Simulation summary

At the TM level, trigonal Ru$_{2}$Ni [P$\bar{3}$m1, No. 164] ((0001) in-plane biaxial strain of +1.6%) (remark: doubtful) shows an energy relative to the unstrained cell of 11.74 meV/atom.

According to HSE06 hybrid DFT, rhombohedral Ga$_{5}$AlP$_{2}$As$_{4}$ [R3, No. 146] has a lattice constant a of 6.851 Å, a lattice constant c of 19.55 Å, a density of 4.623 g/cm³, a mean distance to the nearest neighbour of 2.408 Å, a shortest distance from P to its first shell of neighbours of 2.386 Å and a longest distance from P to its first shell of neighbours of 2.391 Å.

According to r2SCAN meta-GGA, monoclinic lithium metasilicate (Li$_{2}$SiO$_{3}$) [Cc, No. 9] has a formation energy of -2.70 eV/atom. When Li2SiO3 (orthorhombic, Cmc21) is measured, the formation enthalpy is -1649.5 kJ/mol (298.15 K).

At the HSE06 hybrid DFT level, triclinic BaAl$_{2}$SiSe$_{6}$ [P1, No. 1] ((010) in-plane biaxial strain of -1.2%) shows a lowest optical phonon at the zone centre (negative if imaginary) of 46.43 cm⁻¹.

At the PET-OMat-S (machine-learned potential) level, cubic Mg$_{6}$TiO$_{8}$ [Fm$\bar{3}$m, No. 225] shows a volume of 10.3 Å³/atom.

At the WC level, tetragonal Hf$_{2}$Zr$_{8}$CuAu [I4/mmm, No. 139] shows a density of states within about 0.4 eV of the Fermi level of 1.154 states/eV per atom.

According to HSE06 hybrid DFT, AgSn3 [P4/mmm] has an elastic constant C13 of 55.89 GPa, an elastic constant C33 of 62.60 GPa, an elastic constant C44 of 6.93 GPa, a Poisson's ratio (Hill average) of 0.461, a longitudinal speed of sound in a polycrystal of 2.894 km/s and a transverse speed of sound in a polycrystal of 0.775 km/s.

According to DFT (PBEsol), cubic cesium tellurium iodide (Cs$_{2}$TeI$_{6}$) [Fm$\bar{3}$m, No. 225] has a shear modulus (Hill average) of 6.00 GPa, a Young's modulus (Hill average) of 15.37 GPa, an elastic constant C11 of 17.31 GPa, an elastic constant C12 of 8.95 GPa and an elastic constant C44 of 7.64 GPa.

According to MEAM (force field), MnCoNi4 [Pmmm] has a volume of 11.2 Å³/atom.

At the HSE06 hybrid DFT level, tetragonal Ta$_{5}$Fe [P4/mmm, No. 123] (+2.4% biaxial (100) strain at constant perpendicular cell length) shows a density of states within about 0.2 eV of the Fermi level of 0.792 states/eV per atom, a spin polarisation near the Fermi level of 3.49 %, a largest spin moment on one atom of 2.853 μB, an energy relative to the unstrained cell of 21.85 meV/atom and a mean in-plane stress, positive in tension of 8.384 GPa.

At the HSE06 hybrid DFT level, tetragonal Mg$_{2}$PbSiAs$_{4}$ [I$\bar{4}$, No. 82] shows a calculated smallest direct gap of 1.300 eV, a hole mass (harmonic mean over directions) of 0.226 m_e, a shear modulus (Hill average) of 26.32 GPa, a Young's modulus (Hill average) of 68.18 GPa, an elastic constant C11 of 81.49 GPa and an elastic constant C12 of 42.16 GPa.

According to DFT (PBEsol), rhombohedral ordered BaGa$_{0.5}$Al$_{0.5}$ [R3m, No. 160] has an elastic constant C44 of 2.67 GPa and a Poisson's ratio (Hill average) of 0.284.